According to PBEsol, tetragonal InGaPAs (No. 115) (+1.5% biaxial strain in the (001) plane, other dimensions held) (remark: doubtful: the gap is so narrow that the bands may be inverted) has a mean electron effective mass of 0.02 m_e.
At the PBEsol level, monoclinic GaAl<sub>3</sub>P<sub>2</sub>As<sub>2</sub> (No. 6) (+2.4% uniaxial strain along [001]) (remark: doubtful) shows a mean electron effective mass of 0.28 m_e.
According to PBE, monoclinic Na<sub>2</sub>Bi<sub>2</sub>S<sub>3</sub>Te (No. 8) (-0.8% uniaxial strain along [100]) has a mean electron effective mass of 0.22 m_e.
At the PW91 level, an atomically thin sheet of W<sub>3</sub>MoS<sub>7</sub>Te (+2.4% biaxial strain in its plane) shows a mean electron effective mass of 0.33 m_e.
According to PBEsol, tetragonal TlGaF<sub>4</sub> (No. 119) has a mean electron effective mass of 0.55 m_e.
According to PBEsol+D3, tetragonal MgSnO<sub>2</sub> (No. 99) has a mean electron effective mass of 0.58 m_e.
According to PBEsol, rhombohedral SrAl<sub>2</sub>HfO<sub>6</sub> (No. 155) has a mean electron effective mass of 0.64 m_e.
At the r²SCAN+D4 level, orthorhombic MgAu<sub>2</sub>SiS<sub>4</sub> (No. 31) (remark: doubtful) shows a mean electron effective mass of 0.59 m_e.
At the PBE level, Sr2MgWO6 (I4/m) (-1.2% biaxial strain in the (001) plane) shows a mean electron effective mass of 1.26 m_e.
According to PBE, trigonal Cd<sub>2</sub>BeS<sub>2</sub>Se (No. 156) has a mean electron effective mass of 0.15 m_e.
According to r²SCAN+rVV10, tetragonal ZrWO<sub>5</sub> (No. 107) has a mean electron effective mass of 0.47 m_e.
According to rev-vdW-DF2, Mo3WTe8 (Imm2) (-2% biaxial strain in the (010) plane) (remark: doubtful) has a mean electron effective mass of 0.42 m_e.
At the SCAN level, Ge2Y2Te5 (P-3m1) shows a mean electron effective mass of 0.70 m_e.
At the PBEsol+D3(BJ) level, InGaAlP3 (Imm2) (remark: doubtful) shows a mean electron effective mass of 0.36 m_e.
At the LAK level, an atomically thin sheet of InGe<sub>2</sub>SbS<sub>5</sub> shows a mean electron effective mass of 0.68 m_e.
According to PBE+D3(BJ), trigonal ordered Mo<sub>0.5</sub>W<sub>0.5</sub>Se<sub>2</sub> (No. 164) (+2.4% uniaxial strain along [11-20], other dimensions held) (remark: doubtful) has a mean electron effective mass of 0.59 m_e.
At the PBE level, orthorhombic SrPbTi<sub>2</sub>O<sub>6</sub> (No. 25) (at 8 GPa) (remark: doubtful) shows a mean electron effective mass of 0.66 m_e.
At the r²SCAN level, orthorhombic Ba<sub>3</sub>HfTi<sub>2</sub>O<sub>9</sub> (No. 38) shows a mean electron effective mass of 0.97 m_e.
In experiments on SiO2 (amorphous), the electron mass is 0.5 m_e (film, tunnelling effective mass, thermally grown thin oxide, Fowler-Nordheim tunnelling). At the PBE+D3(BJ)-ATM level, alpha-cristobalite silica shows a mean electron effective mass of 0.52 m_e.
At the GLLB-SC level, B1 rubidium fluoride (-3% biaxial strain in the (110) plane, other dimensions held) shows a mean electron effective mass of 0.52 m_e.
According to LDA+U, cubic Ca<sub>3</sub>VO<sub>4</sub> (No. 221) has a mean electron effective mass of 0.92 m_e.
According to PBE, rhombohedral GeSi<sub>13</sub> (No. 160) (+2% biaxial strain in the (0001) plane, other dimensions held) has a mean electron effective mass of 0.28 m_e.
At the rSCAN level, LuAlO3 (R3c) (-0.8% biaxial strain in the (0001) plane) shows a mean electron effective mass of 0.42 m_e.
According to LDA (VWN), trigonal vanadium(II) bromide (No. 164) (remark: not the ground state) has a mean electron effective mass of 0.98 m_e.